Compound & Symmetry & System & Functional & Remark & Result \\
\hline
fluorine substituting for oxygen in amorphous indium gallium zinc oxide (In:Ga:Zn = 1:1:4) & - & at an O site originally bonded to Ga at 1.84 Å, Ga at 1.88 Å, Zn at 2.02 Å, Zn at 2.25 Å, Fermi level at the conduction band minimum, against ½F2 and ½O2 & r2SCAN & a learned potential made the glass; not checked against measurements; one site in one model; includes a lasting rearrangement of the glass & formation energy (charge +1) -1.18 eV \\
a shorted capacitor of tetragonal (P4mm) PbTiO3 (001) between Pt(001) electrodes & - & 17 cation planes thick, ending in TiO2, fcc Pt strained to fit the film, abrupt single-domain model, with Nb in place of all the outermost cations at its top interface, polarized toward the top interface, planes counted from the interface that the polarization points away from & r2SCAN+rVV10 & not checked against measurements & mean cation Bader charge in cation plane 1 2.23 e; mean cation Bader charge in cation plane 2 1.43 e; mean cation Bader charge in cation plane 3 2.29 e; mean cation Bader charge in cation plane 4 1.43 e; mean cation Bader charge in cation plane 5 2.29 e; mean cation Bader charge in cation plane 6 1.43 e \\
SiO2 on Si0.5Ge0.5(001) pseudomorphic to Si & - & O atom (bonded to 2 Si at 1.61 to 1.63 Å with an angle of 167°; 1.6 Å from the defect's centre; 0.4 Å into the amorphous SiO2 from the interface) at a Si dangling bond (backed by one Ge, one O and one Si) (charge 0; spin moment 1 μB; 0.7 Å into the Si0.5Ge0.5 from the interface) in a stack & r2SCAN ΔSCF on HSE06 geometries & atoms' shifts narrowly missed their lab check; one small model of the interface; the alloy is an ordered stand-in; the mean of any spin-split line & core-level O 1s binding-energy shift (relative to the mean line inside the amorphous SiO2 without the defect) -1.09 eV \\
electron-impact fragmentation of PF2Cl gas into the cation PF2⁺ and the atomic anion Cl⁻ & - & - & CCSD(T)//ωB97X-D3(BJ) & not checked against measurements & thermochemical threshold energy at 0 K 8.95 eV \\
the reaction Al(acac)(CH3)2* → Al(CH3)2* + acac* on Al/Rh-terminated RhAl(110) & - & acac: acetylacetonate & rev-vdW-DF2 & this method puts whole depositions too far uphill & reaction energy (each species adsorbed separately) 0.73 eV \\
an isolated pair of neutral K and Zn atoms & - & lowest electronic state found, classical scattering by the repulsive part of the potential, Zn striking K at rest, by laboratory energy & scalar-relativistic r2SCAN & not checked against measurements & nuclear stopping cross section (at 267 eV) 431 eV Å²; nuclear stopping cross section (at 802 eV) 741 eV Å²; nuclear stopping cross section (at 2672 eV) 1280 eV Å²; nuclear stopping cross section (at 8017 eV) 1890 eV Å² \\
In,Nb-codoped polar orthorhombic HfO2 (Pca2₁) with 3.12% In and 3.12% Nb on the cation sites & - & stress-free, one quasi-random Hf30InNbO64 cell, single domain, axis 1 the long one and 3 along the polarization as counted from fluorite & LDA & not checked against measurements & elastic constant C11 421 GPa; elastic constant C22 413 GPa; elastic constant C33 398 GPa; elastic constant C23 140 GPa; elastic constant C13 132 GPa; elastic constant C12 170 GPa \\
amorphous InGaZnO4 cooled from the melt at 3 K/ps & - & O atom (bonded to 1 In, 2 Ga and 1 Zn; 2.49 Å from the defect) at an O vacancy holding one H (charge -1; as H on metal; the missing O was bonded to 3 Ga; nearest metals Ga at 1.9 Å, Ga at 2.4 Å, Ga at 2.5 Å, Ga at 2.7 Å and Zn at 3.4 Å) & r2SCAN & such values missed their lab check; a learned potential made the glass; it may ionize in a larger cell; metals trap two of the electrons, and in HSE06 such forms are almost never as stable as charge +1 & quadrupole coupling C_Q of ¹⁷O 3.51 MHz; field-gradient asymmetry η 0.53 \\
a-Nb2O5 & - & reaction Nb-O + H2O → Nb-OH + H-O of one molecule with one Nb-O bond, at one 1.88 Å bond picked for a low transition state, with the attacked Nb bonded to 5 O, and the leaving O to 2 Nb at an angle of 99° to the bond & r2SCAN on r2SCAN+rVV10 geometries & the same calculation in r2SCAN+rVV10 missed its lab check on reaction energies; a learned potential made the glass; other bonds change too; the search is unsure in glasses with a metal; the molecule splits at another bond first; the attacked bond doesn't fully break & reaction energy (from the free gas and the empty glass, negative if favourable) -1.13 eV \\
bcc W(110) / 7 atomic planes of Ta-terminated rock-salt TaN(111) / fcc Cu(111) junction & - & listed from the bottom up, matched at 10:9:12 surface cells, strained by up to 4.1%, each crystal's close-packed rows turned from the last one's by 0° then 29° & r2SCAN & an idealized interface; a lower structure may exist & interlayer spacing (between the lower W and the TaN) 2.37 Å; shortest W-N distance (between the lower W and the TaN) 3.71 Å; shortest W-Ta distance (between the lower W and the TaN) 2.74 Å \\
Au (gold) & Fm-3m & free-standing (110) nanofilm (thickness 0.73 nm), 5 atomic layers, 300 K, current along [1-10] & PBEsol + non-self-consistent spin-orbit coupling on rescaled r2SCAN geometries & not checked against measurements & ballistic conductance per width (Fermi level shifted by -0.2 eV) 8.97 G₀/nm; ballistic conductance per width (Fermi level shifted by -0.1 eV) 9.16 G₀/nm; ballistic conductance per width (Fermi level shifted by +0.1 eV) 9.34 G₀/nm; ballistic conductance per width (Fermi level shifted by +0.2 eV) 8.85 G₀/nm \\
OH-terminated wz-CoO(0001), 5.7 bridge-bonded OH per nm², a model for cobalt's native oxide & - & reaction Ru(EtCp)2 → C14H17Ru* + H* (by C-H scission, and then H2O leaves to the gas; Ru(EtCp)2 = bis(ethylcyclopentadienyl)ruthenium) at a full inhibitor layer of acetylacetone (enol) (bound by Hacac + OH* → C5H7O2* + H2O; 2.8 per nm²), less one molecule per cell,, 1.40 nm² cell, gas at 10 Pa & transition-state theory on rev-vdW-DF2//r2SCAN+rVV10 & not checked against measurements; this method nearly closes the oxide's gap; with estimated vibrations & Arrhenius activation energy of desorption of the gaseous product (250 °C) 0.60 eV; log10 of the rate constant of desorption of the gaseous product in s⁻¹ (250 °C) 11.3 \\
SiH4 adsorbed on Si-precovered Mo(110) with 10.7 Si atoms per nm² & - & 1.12 nm² cell & rev-vdW-DF2 & - & Si-H bond length within the adsorbate 1.49 Å \\
first transition state in the aqueous oxidation of the Si-Ge bond of SiH(GeH3)(SiH3)-GeH3 (a cluster model of SiGe) by HO2⁻ & - & 3 further explicit waters, etchant at 1 mol/L, multistep oxidation; at this point: Si-O forms & ωB97M-V/SMD//B3LYP-D4 & - & Si-Ge Wiberg bond order (bond to the leaving group) 0.97; intrinsic atomic orbital charge on the central Si 0.21 e; intrinsic atomic orbital charge on the leaving Ge 0.23 e; Si-O Wiberg bond order (forming bond) 0.18 \\
reactant complex (RC) for the ligand-exchange reaction ScCl3 + SiH(CH3)3 → ScHCl2 + SiCl(CH3)3 in the gas phase & - & singlet & PW6B95-D3(BJ)//ωB97X-D3(BJ) & not checked against measurements & enthalpy at 298 K relative to the separated reactants -75.5 kJ/mol \\
gas-phase DEA pathway from Mo(CO)(NO) to the fragment anion NO⁻ and its neutral counterpart Mo(CO) & - & - & CCSD(T)//ωB97X-D3(BJ) & not checked against measurements; some of this molecule's thresholds have a large triples correction; a ground state's spin is unsure; spin-contaminated & thermochemical threshold energy at 0 K 3.05 eV \\
gas-phase ion-pair formation e⁻ + BiMe → Bi⁺ + CH3⁻ + e⁻ & - & - & ωB97M-V//ωB97X-D3(BJ) & not checked against measurements; an atom's spin-orbit lowering may be too small & thermochemical threshold energy at 0 K 8.99 eV \\
amorphous phase of In-Ga-Zn-O with 1:1:2 cation stoichiometry & - & Zn atom (bonded to 4 O; 3.86 Å from the defect) at an O vacancy holding two H (charge 0; as two H on metals; the missing O was bonded to 2 In and 2 Zn; nearest metals Zn at 2.1 Å, Zn at 2.2 Å, In at 2.2 Å, In at 2.5 Å and Zn at 3.5 Å) & r2SCAN & such values missed their lab check; a learned potential made the glass & quadrupole coupling C_Q of ⁶⁷Zn 11.3 MHz; field-gradient asymmetry η 0.57 \\
methylated amorphous SiO2 with 2.8 Si-CH3/nm² and 1.4 OH/nm² (model of SiOCH) & - & inhibitor layer of (3-aminopropyl)triethoxysilane (bound by APTES + H* → SiC7H18NO2* + C2H6O), 1.45 nm² cell & optB88-vdW//r2SCAN+rVV10 & r2SCAN+rVV10 missed its lab check on layers' densities and losses; another form might fill its gaps; one patch of a glass that a learned potential made; the slab may have a lower form; this layer may not form & saturation coverage (until sites run out or further molecules gain over 0.6 eV less than the first) 0.7 molecules per nm² \\
gas-phase DEA reaction GaH3(CO) + e⁻ → GaH2(CO)⁻ + H & - & - & ωB97M-V//ωB97X-D3(BJ) & not checked against measurements & thermochemical threshold energy at 0 K 2.12 eV \\
CHCHCCO adsorbed on the Ir(111) surface & - & - & r2SCAN+rVV10//rev-vdW-DF2 & the same calculation in rev-vdW-DF2 missed its lab check & formation energy (against CH4(g), H2O(g) and H2(g)) 4.84 eV \\
one Co interstitial in organosilicate glass (SiCOH) with one CH3 per Si & - & charge +1, mean over cells & DD-PBE0 on r2SCAN geometries & not checked against measurements; the glass is a bond-switching model; a saddle is unconfirmed & barrier to migrate 10 Å from its lowest site 0.98 eV \\
m-ZrO2 (-101) slab in vacuum (P21/c, 3 cation layers) & - & bare & r2SCAN+rVV10 & not checked against measurements; the film left that phase as it relaxed, and what it became depends on the search & mean bond length in cation layer 1 (counted from the surface, mean of both faces) 2.077 Å; mean bond length in cation layer 2 (counted from the surface, mean of both faces) 2.137 Å \\
SiI2N(C(CH3)(NCH3))(CH3) adsorbed on Si-terminated MnP-type RhSi(011) (axes b < a < c) & - & - & rev-vdW-DF2 & some starts fell apart, so it may be short-lived & net Bader charge on the adsorbate -0.18 e; work function change on adsorption (one adsorbate per 1.58 nm²) -0.96 eV; highest harmonic wavenumber of the adsorbate 3090 cm-1 \\